According to RPBE//rev-vdW-DF2, SiH3 on the Si-terminated tetragonal WSi2(112) surface at an initial O coverage of 12.9 atoms/nm² (1.24 nm² cell) (remark: the same calculation in rev-vdW-DF2 missed its lab check on clean surfaces; the surface itself rearranges; may include a further rebuilding of the surface) has a formation energy (reference species: SiH4(g), H2(g)) of 0.40 eV.
According to PBEsol, the band of the symmetric W-F stretch of F bonded to W (one mode per cell) at the reacting site before the step WF4* → WF3* + F* (earlier: WF6 dissociates at its bond to F, then the fragment gives F to the face) on uncovered (0001) face of ruthenium (1.0 nm² cell) has an average length of the stretching bonds of 1.846 angstrom.
According to rev-vdW-DF2, dissociation of adsorbed Rh(CH2CHCH2)(CO)2 into adsorbed Rh(CH2CHCH)(CO)2 and adsorbed H on Si-terminated MnP-type RhSi(011) (axes b < a < c) precovered with 12.6 Si atoms/nm² (1.58 nm² cell) (remark: this method missed its lab check on clean surfaces' barriers; an adsorbed state may be short-lived; the surface itself rearranges; the search may have missed a lower arrangement of the layer) has an intrinsic activation energy of the surface step, from the adsorbed reactant of 1.23 eV.
According to DD-r2SCAN, N on O's site next to interstitial Ga in β-Ga2O3 (space group C2/m) (in its lowest form at each charge) (remark: not checked against measurements) has a lowest principal value of the force dipole tensor at defect charge q = +2, Fermi level at the top of the valence band (positive when it dilates the crystal) of 13.0 eV, an intermediate principal component of the defect elastic dipole in charge state +2, Fermi energy at the valence-band maximum, positive for a defect that expands the host of 21.2 eV and a highest principal component of the elastic dipole tensor, P_max (charge state +2, Fermi level at the valence band maximum, positive for expansion of the host) of 25.0 eV.
According to HSE06, a substitutional lithium impurity at the magnesium site adjacent to a substitutional nitrogen impurity at the oxygen site in rock-salt magnesium oxide (charge +3, spin 1/2, about Cs symmetry, nucleus: Mg with 6 O at 2.03 to 2.38 Å, 3.3 Å from the atom with the most spin, mean of 2 alike) (remark: the isotropic part lacks core polarization) has an isotropic hyperfine constant a(²⁵Mg) of -0.41 MHz and an axial component b of the ²⁵Mg hyperfine tensor (A∥ = A_iso + 2b) of -0.21 MHz.
At the rev-vdW-DF2 level, Al(CH3)2Cl* + NiCl2* -> Al(CH3)2Cl2* + NiCl* on Al/Ni-terminated NiAl (110) (remark: this method puts whole depositions too far uphill) shows a reaction energy at infinite separation of the adsorbed species of 0.20 eV.
According to HSE06-D3//r2SCAN+rVV10, CF2 adsorbed on GaN(0001) with 3/4 of the surface Ga atoms capped by H (coverage 0.95 per nm², intact) (remark: not checked against measurements; the slab has an unscreened polarization field; at best metastable, as a reacted form is lower in r2SCAN+rVV10) has an adsorption energy (negative if bound) of -1.19 eV.
At the HSE06 on r2SCAN+rVV10 geometries level, monoclinic Hf0.5Zr0.5O2 (P21/c) alloyed with Sr and Ta at 3.12% and 6.25% of the metal sites, respectively (stress-free, one quasi-random Zr15Hf14Ta2SrO64 cell) (remark: not checked against measurements) shows an energy relative to the polar o-phase (Pca2_1) of -59.3 meV per formula unit.
According to HISS + transition-state theory with r2SCAN prefactors, oxygen vacancy (V_O) in amorphous indium gallium zinc oxide with In:Ga:Zn = 1:4:1 (mean over sites) (remark: a learned potential made the glass; not checked against measurements; in r2SCAN it would probably ionise first at most sites; a larger cell would probably lower r2SCAN's barrier at most sites) has a lg(k/s⁻¹) of lowest-barrier vacancy hopping at 100 °C in charge state 0 of -16.6, a lg(k/s⁻¹) of lowest-barrier vacancy hopping at 250 °C in charge state 0 of -7.8 and a lg(k/s⁻¹) of lowest-barrier vacancy hopping at 400 °C in charge state 0 of -2.9.
At the RPBE//rev-vdW-DF2 level, the reaction MoOCl4* + SiCl3* → MoOCl3* + SiCl4* on Mo/Si-terminated tetragonal MoSi2(110) shows an activation barrier with respect to the separately adsorbed reactants of 0.55 eV.
According to r2SCAN ΔSCF, an arsenic antisite on the gallium site adjacent to a substitutional oxygen impurity at the arsenic site in cubic gallium arsenide (charge -1, atom: Ga with 1 O at 1.89 Å and 3 As at 2.44 to 2.56 Å, 1.9 Å from the defect) (remark: such values missed their lab check, which had only other elements; one k-point can split like atoms by about 0.3 eV) has an initial-state contribution to the Ga 2p core-level shift relative to the perfect crystal of -0.35 eV and a final-state relaxation contribution to the Ga 2p BE shift from the perfect-lattice value of 0.20 eV.
At the binary-encounter-Bethe (BEB) theory on G0W0 levels//ωB97X-D3(BJ) level, gaseous SiCl2(thf) (name: dichloro(tetrahydrofuran)silicon) (remark: this method missed its lab check) shows a peak value of the total electron ionisation cross-section Q_ion of 22.9 Å².